Computed values

MgP₂ [#33] by DFT (r2SCAN) -> average phonon frequency of the Mg atoms 241 cm-1, average phonon frequency of the P atoms 288 cm-1
Cu2FeGeSe4 [I-42m] by DFT (r2SCAN) -> average phonon frequency of the Cu atoms 125 cm-1, average phonon frequency of the Fe atoms 172 cm-1, average phonon frequency of the Ge atoms 187 cm-1, average phonon frequency of the Se atoms 157 cm-1
SrTiP₂O₈ [#15] by DFT (r2SCAN) -> average phonon frequency of the Sr atoms 116 cm-1, average phonon frequency of the Ti atoms 328 cm-1, average phonon frequency of the P atoms 639 cm-1, average phonon frequency of the O atoms 507 cm-1
bis(hydrazine)manganese(II) chloride [#12] by r2SCAN+rVV10 -> average phonon frequency of the Mn atoms 160 cm-1, average phonon frequency of the N atoms 625 cm-1, average phonon frequency of the H atoms 1793 cm-1, average phonon frequency of the Cl atoms 136 cm-1
Cu3NbTeSe3 [R3m] by DFT (r2SCAN) -> average phonon frequency of the Cu atoms 132 cm-1, average phonon frequency of the Nb atoms 225 cm-1, average phonon frequency of the Te atoms 121 cm-1, average phonon frequency of the Se atoms 160 cm-1
BaBiPtO6 [P312] by DFT (r2SCAN) -> average phonon frequency of the Ba atoms 85 cm-1, average phonon frequency of the Bi atoms 128 cm-1, average phonon frequency of the Pt atoms 186 cm-1, average phonon frequency of the O atoms 394 cm-1
PdEu₂Si₃ [#191] by DFT (r2SCAN) -> average phonon frequency of the Eu atoms 92 cm-1, average phonon frequency of the Pd atoms 124 cm-1, average phonon frequency of the Si atoms 271 cm-1
C₇H₇KO₆S [#2] by r2SCAN+rVV10 -> average phonon frequency of the K atoms 125 cm-1, average phonon frequency of the H atoms 1674 cm-1, average phonon frequency of the C atoms 877 cm-1, average phonon frequency of the O atoms 470 cm-1, average phonon frequency of the S atoms 650 cm-1
Fe3O2(PO4)2 [P21/c] by r2SCAN+U -> average phonon frequency of the Fe atoms 260 cm-1, average phonon frequency of the P atoms 634 cm-1, average phonon frequency of the O atoms 486 cm-1
GaInAg₂O₄ [#164] by DFT (r2SCAN) -> average phonon frequency of the Ag atoms 113 cm-1, average phonon frequency of the In atoms 189 cm-1, average phonon frequency of the Ga atoms 204 cm-1, average phonon frequency of the O atoms 445 cm-1
Al₅AuS₈ [#216] by DFT (r2SCAN) -> average phonon frequency of the Au atoms 62 cm-1, average phonon frequency of the Al atoms 283 cm-1, average phonon frequency of the S atoms 276 cm-1
Sn3Te4 [R-3m] by r2SCAN+rVV10 -> average phonon frequency of the Sn atoms 90 cm-1, average phonon frequency of the Te atoms 88 cm-1
cubic perovskite Rh₃YB by DFT (r2SCAN) -> average phonon frequency of the Y atoms 153 cm-1, average phonon frequency of the Rh atoms 153 cm-1, average phonon frequency of the B atoms 553 cm-1
ZnMg₂S₃ [#9] by DFT (r2SCAN) -> average phonon frequency of the Mg atoms 264 cm-1, average phonon frequency of the Zn atoms 144 cm-1, average phonon frequency of the S atoms 250 cm-1
Pd₁₀Mg₅Si₁₆ [#216] by DFT (r2SCAN) -> mean vibrational frequency 230 cm-1, Debye temperature from the mean phonon frequency 442 K, maximum phonon gap 57 cm-1, zero-point vibrational energy 42.8 meV per atom, heat capacity per unit mass at constant volume and 298 K 0.420 J/g·K
silver selenide [#62] by DFT (r2SCAN) -> average phonon frequency of the Ag atoms 78 cm-1, average phonon frequency of the Se atoms 113 cm-1
MgAl2O4 spinel [Fd-3m] by DFT (r2SCAN) -> average phonon frequency of the Mg atoms 381 cm-1, average phonon frequency of the Al atoms 429 cm-1, average phonon frequency of the O atoms 519 cm-1
Fe2O3 [Ia-3] by r2SCAN+U -> average phonon frequency of the Fe atoms 246 cm-1, average phonon frequency of the O atoms 433 cm-1
SnAg₂SrS₄ [#23] by DFT (r2SCAN) -> average phonon frequency of the Ag atoms 76 cm-1, average phonon frequency of the Sr atoms 79 cm-1, average phonon frequency of the Sn atoms 146 cm-1, average phonon frequency of the S atoms 220 cm-1
Sr2RhRuO6 [R-3] by DFT (r2SCAN) -> average phonon frequency of the Sr atoms 136 cm-1, average phonon frequency of the Rh atoms 232 cm-1, average phonon frequency of the Ru atoms 252 cm-1, average phonon frequency of the O atoms 390 cm-1
cadmoselite (cadmium selenide) by r2SCAN+rVV10 -> average phonon frequency of the Cd atoms 99 cm-1, average phonon frequency of the Se atoms 148 cm-1
germanium diphosphide [#55] by r2SCAN+rVV10 -> average phonon frequency of the Ge atoms 197 cm-1, average phonon frequency of the P atoms 287 cm-1
HoLiO₂ [#14] by DFT (r2SCAN) -> average phonon frequency of the Li atoms 390 cm-1, average phonon frequency of the Ho atoms 147 cm-1, average phonon frequency of the O atoms 402 cm-1
Ba3MgSb2O9 [P63/mmc] by DFT (r2SCAN) -> average phonon frequency of the Ba atoms 99 cm-1, average phonon frequency of the Mg atoms 300 cm-1, average phonon frequency of the Sb atoms 244 cm-1, average phonon frequency of the O atoms 401 cm-1